When the reaction Y-O + HCl → Y-Cl + H-O of one molecule with one Y-O bond in Y2O3 (amorphous) (at one 2.27 Å bond picked for a low product, with the attacked Y bonded to 7 O, and the leaving O to 4 Y at angles of 93°, 123° and 133° to the bond, in the product) is calculated with r²SCAN+rVV10 (remark: a learned potential made the glass; other bonds change too; the molecule falls apart with no barrier; the attacked bond doesn't fully break), the partial charge of the attacked yttrium from Bader analysis is 2.20 e, the Bader charge of the leaving oxygen is -1.41 e, the Bader charge of the chlorine from the molecule is -0.79 e and the q_Bader(transferred H) is 0.60 e. We ran r²SCAN+rVV10 on the reaction Y-O + NH3 → Y-NH2 + H-O of one molecule with one Y-O bond in amorphous Y2Si2O7 (at one 2.3 Å bond picked as typical, with the attacked Y bonded to 7 O, and the leaving O to 4 Y at angles of 98°, 105° and 125° to the bond, in the product) (remark: a learned potential made the glass; other bonds change too; the attacked bond doesn't fully break) and found that its partial charge of the attacked yttrium from Bader analysis is 2.17 e, its Bader charge of the leaving oxygen is -1.39 e, its Bader charge of the nitrogen from the molecule is -1.43 e and its q_Bader(transferred H) is 0.62 e.